Computed values

Calculations on ordered InP0.5Sb0.5 in P-4m2 (under +1.2% shear between [100] and [001]) with PBE0 yield a computed lowest direct band-gap energy E_dir of 0.933 eV.
With PET-OMat-S (machine-learned potential), we obtain for Hf3N8Si3 in R3 a wavenumber of the lowest-lying optical phonon at the Brillouin zone centre (negative if imaginary) of 86.42 cm-1.
Calculations on HfN4TiZr2 in Pmm2 ((001) plane strained biaxially by -3%) with DFT-PBEsol yield a density of electronic states g(E) within roughly 0.2 eV on either side of the Fermi level of 0.342 states/eV per atom, an energy relative to the unstrained structure of 37.03 meV atom⁻¹ and an average in-plane normal stress (+ tensile, − compressive) of -18.26 GPa.
With DFT-r2SCAN, we obtain for Al2LiRh in Fm-3m (lattice parameters set to LiRhGa2 values) a bulk modulus of 126 GPa.
With optB88-vdW, we obtain for Cu2Ga2Se3Te in R3m a density of electronic states g(E) within roughly 0.2 eV on either side of the Fermi level of 0.463 states/eV per atom.
With DFT-PBE, we obtain for Pd3Cu in Pmmm a calculated density of 10.89 g cm⁻³, an average distance from each atom to its closest neighbor of 2.697 angstrom, a unit-cell edge length a of 2.762 angstrom, a b of 3.855 angstrom, a lattice constant c of 5.481 angstrom and a mean distance d_avg of the 12 nearest atoms from the Pd site of 2.747 angstrom.
With DFT-PBEsol, we obtain for Ca2O6TiZr in Fm-3m (remark: without LO-TO splitting) a highest-frequency Γ mode without LO–TO splitting of 886 cm-1.
With DFT-PBEsol, we obtain for MoSe6TaV2 in R3 ((0001) plane strained biaxially by +2.25%) (remark: doubtful: the smearing may have much effect on the result) a magnetization M of 0.27 Bohr magnetons per atom.
Calculations on ordered Ta0.5Nb0.5P in Pc (Pc ordering, 75% unlike pairs) with WC (remark: doubtful: it includes the strain energy of another functional's geometry) yield an energy per atom referenced to the Pc-ordered phase with 38% unlike pairs of -0.111 meV atom⁻¹.
Calculations on ordered Si0.5Sn0.5 in Pmma with DFT-PBEsol yield a unit-cell edge length a of 4.154 angstrom, a b of 4.249 angstrom, a lattice constant c of 6.028 angstrom, a calculated density of 4.582 g cm⁻³, an average distance from each atom to its closest neighbor of 2.508 angstrom and a smallest first-neighbour distance of silicon of 2.427 angstrom.
Calculations on AlInNSb in P3m1 with DFT-PBEsol yield a wavenumber of the lowest-lying optical phonon at the Brillouin zone centre (negative if imaginary) of 60.66 cm-1.
With DFT (LDA), we obtain for δ-molybdenum mononitride in P6_3mc (remark: doubtful: the average over energy may be far from the value at the Fermi level itself, and can even change the other way) a density of electronic states g(E) within roughly 0.4 eV on either side of the Fermi level of 0.406 states/eV per atom.
With DFT (LDA), we obtain for ordered Sc0.25In0.75N in Cm (lattice parameters set to In3GaN4 values) an average distance from each atom to its closest neighbor of 2.073 angstrom and a mean distance d_avg of the 4 nearest atoms from the Sc site of 2.049 angstrom.
With DFT-PBE, we obtain for Cr8Mn15B6 in Fm-3m a largest atomic spin magnetic moment of 2.500 Bohr magnetons.
With DFT-PBEsol, we obtain for BeSO4 in I-4 a formation energy per atom of -1.93 eV atom⁻¹. Experiment gives it a formation enthalpy of -288.05 kcal/mol (α, 298 K).
Calculations on alpha-quartz silica (-1.5% biaxial strain in (0001), no Poisson relaxation) with DFT-PBE yield a wavenumber of the lowest-lying optical phonon at the Brillouin zone centre (negative if imaginary) of 122.7 cm-1.